Calculated properties

When the potassium lithium titanium fluoride KLiTiF₆ (space group P312, trigonal) is calculated with r2SCAN, the theoretical band gap is 5.64 eV.
We ran r2SCAN on Sr₃MgSb₂O₉ (space group P3̄m1, trigonal) and found that its theoretical band gap is 2.04 eV.
We ran HSE06 on the beryllium cadmium tin phosphide BeCdSn₂P₄ (space group I4̄, tetragonal) and found that its theoretical band gap is 1.61 eV.
We ran HSE06 on the cadmium beryllium sulfide CdBeS₂ (space group Pna2₁, orthorhombic) and found that its theoretical band gap is 3.63 eV.
We ran HSE06 on the potassium sodium magnesium fluoride KNa₃Mg₄F₁₂ (space group Pm, monoclinic) and found that its theoretical band gap is 9.13 eV.
When the magnesium niobium nitride Mg₂NbN₃ (space group C2/c, monoclinic) is calculated with G0W0 with spin-orbit coupling, the theoretical band gap is 2.57 eV.
When C20H4B2F10 (space group P-1) is calculated with HSE06+D3, the theoretical band gap is 2.89 eV.
When Ba₂Sr(AsO₄)₂ (space group R3̄m, rhombohedral) is calculated with HSE06, the theoretical band gap is 6.26 eV.
When the magnesium osmium oxide MgOsO₄ (space group Cmmm, orthorhombic) is calculated with r2SCAN, the theoretical band gap is 0.45 eV.
We ran HSE06 on ZrS₂Br₂ (space group C2/m, monoclinic) and found that its theoretical band gap is 2.34 eV.
When AgZn2GaS4 (space group I-42m) is calculated with DD-RSH-CAM with spin-orbit coupling, the theoretical band gap is 3.34 eV.
When Be₂Sn₂As₃P (space group C2, monoclinic) is calculated with HSE06, the theoretical band gap is 1.36 eV.